Simulation summary

At the r2SCAN+D3(BJ) level, MgSn2O3 [C2/m] (-1% biaxial strain in the (001) plane) shows a hole mass (harmonic mean over directions) of 0.990 m_e, an energy relative to the unstrained cell of 2.031 meV/atom and a mean in-plane stress, positive in tension of -1.705 GPa.